Simulation summary

Formula; Space group; Case; Method; Remark; Heat of formation [eV per atom]
NaLi2Ba3SbBi2; Imm2; -; DFT (LDA); doubtful: it includes the strain energy of another functional's geometry; -0.87
Pb2Mg2SeTe3; P-4m2; -; LAK; -; -0.71
AlGa2N2P; P3m1; -; MACE-MPA-0 (machine-learned potential); -; -0.56
MgCd3Se2Te2; P3m1; -; MS0; -; -0.65
Pb3SiO; Pm-3m; -; RPA@r²SCAN; -; -0.04
HfV2C2; R-3m; -; DFT (PBEsol); -; -0.61
YNi4InAl2; R-3m; -; DFT (PBEsol); -; -0.40
ordered NaBr0.5I0.5; R-3m; -; MS0; -; -1.61
MoCu8; I4/mmm; -; PET-OMat-S (machine-learned potential); doubtful: the cells may differ in a second way, such as a distortion that only some of them made, so their differences needn't come from the stated change; 0.17
Rb3CrO8; I-42m; -; vdW-DF2; -; -1.42
BaRh2B2; I4/mmm; -; PET-OMat-S (machine-learned potential); -; -0.48
TiNbNi2Zn2; P-3m1; -; AM05; doubtful: it includes the strain energy of another functional's geometry; -0.29
GaAl2Sb3; P3m1; P3m1 order with 17% unlike pairs; DFT (LDA); doubtful: it includes the strain energy of another functional's geometry; -0.13
Rb3MnO4; I-42m; -; TM; doubtful: it includes the strain energy of another functional's geometry; -1.69
Ni6GaAl5; Cmmm; -; r²SCAN+rVV10; doubtful: it includes the strain energy of another functional's geometry; -0.62
LaFeIrSi2; F222; F222 order; DFT (r2SCAN); -; -0.81